| compound | space group | system | theory | remark | result |
|---|---|---|---|---|---|
| hexagonal gallium mononitride | - | Li_{Ga}–Fe_{Ga}, charge -1, spin 3, about Cs symmetry, nucleus: N with 3 Ga at 1.94 to 1.95 Å, 3.31 Å from the atom with the most spin | r²SCAN on HSE06 geometries | a state with opposed spins is lower; not HSE06's ground state | e²Qq/h (¹⁴N) 3.65 MHz; net unpaired spin inside the atomic Voronoi polyhedron 0.716 electrons |
| wurtzite aluminium nitride | #186 | Zr_{Al}–Ca_{Al}, charge -1, spin 1/2, about Cs symmetry, nucleus: N with 4 Al at 1.92 to 1.95 Å and 1 Zr at 2.73 Å, 2.73 Å from the atom with the most spin | DFT-HSE06 | - | e²Qq/h (¹⁴N) 0.59 MHz; asymmetry parameter η 0.49; net unpaired spin inside the atomic Voronoi polyhedron 0.028 electrons; integrated s spin density inside the atomic PAW sphere 0.001 electrons; p-orbital spin population in the atom's PAW sphere 0.003 electrons |